Computed values

When HfGaN [No. 66] (spin polarization neglected) is calculated with r2SCAN, the volume is 14.5 Å³ per atom.
We ran r2SCAN on the MAB phase manganese aluminium boride (101) surface and found that its surface energy is 2.12 J/m².
We ran r2SCAN on Sn4Sc3B [No. 2] and found that its density is 6.11 g/cm³, its energy above competing phases is 62 meV/atom, its cohesive energy is 4.46 eV/atom and its states at Fermi level is 0.44 per eV per atom.
When ScRbCl3 [No. 62] is calculated with HSEsol, the formation energy is -2.10 eV per atom.
We ran r2SCAN on MnPtAl2 [P4/mmm] (remark: the magnetic order is undecided) and found that its net magnetic moment is 0.00 μB per atom.
We ran PBEsol on the (001) surface of TiVAs2 [P21/m] and found that its surface energy is 1.55 J/m².
We ran r²SCAN+U on MnLa2SrO6 [No. 62] (remark: the magnetic order is undecided) and found that its largest atomic moment is 2.54 μB, its magnetisation is 0.00 T and its lead of parallel spins over the best other order is 0.0 meV per magnetic atom.
When NbAl3O6 [No. 148] is calculated with r2SCAN, the shear modulus is 143 GPa and the Young's modulus is 360 GPa.
When Ru2SiO6 [No. 136] is calculated with r2SCAN, the calculated band gap is 0.40 eV.
We ran r2SCAN on Ti2SiO6 [No. 2] and found that its volume is 10.9 Å³ per atom.
When BiAl5P4 [No. 4] is calculated with r²SCAN+rVV10, the density is 3.49 g/cm³, the energy above competing phases is 49 meV/atom and the cohesive energy is 4.08 eV/atom.
We ran r²SCAN+U on PdFeF4 [No. 12] and found that its density is 4.53 g/cm³.
We ran r²SCAN+rVV10 on V2AsSe [P-6m2] and found that its net magnetic moment is 0.00 μB per atom.
When Ti2Mn3CdO8 [No. 20] is calculated with r²SCAN+U, the formation energy is -2.49 eV per atom.
When Fe2Co2B [Pmmn] is calculated with r2SCAN (remark: the magnetic order is undecided), the largest atomic moment is 3.11 μB, the magnetisation is 1.72 T, the size of the spin polarisation at Fermi level is 9 % and the lead of parallel spins over the best other order is -1 meV per magnetic atom. In the lab, Fe2Co2B (amorphous) shows a saturation magnetisation of 1.499 T.
We ran r2SCAN on Hf3CN [No. 160] and found that its density is 12.98 g/cm³, its energy above competing phases is 18 meV/atom, its cohesive energy is 7.56 eV/atom and its states at Fermi level is 0.60 per eV per atom.
When Cs9(CN)2Cl7 [P31m] is calculated with r2SCAN, the net magnetic moment is 0.00 μB per atom.
We ran r²SCANh on ZrNa2S3 [No. 12] and found that its formation energy is -1.75 eV per atom.
We ran r2SCAN on Nb2Ru2Mg3K7O12F9 [No. 129] and found that its formation energy is -2.72 eV per atom.
When Hf3Mn3C [Fd-3m] (double counting: fixed, bands: pbesol, kelvin: 600) is calculated with PBEsol+DMFT at 600 K with a fixed double counting, the magnetic ions' share of the states at the poorer edge of the gap by DMFT, taken as 0 if there is no gap or a wide band sets it is 0.00 %.
When SnCrF7 [No. 127] is calculated with r²SCAN+U+rVV10, the density is 4.51 g/cm³ and the energy above competing phases is 104 meV/atom.
We ran r2SCAN on W3AlN5 [No. 31] and found that its shear modulus is 176 GPa and its Young's modulus is 437 GPa.
When CuCoB2O5 [P42/mcm] is calculated with r²SCAN+U, the calculated least direct gap is 0.57 eV.
We ran r2SCAN on TaCu4O4 [No. 3] and found that its formation energy is -1.41 eV per atom.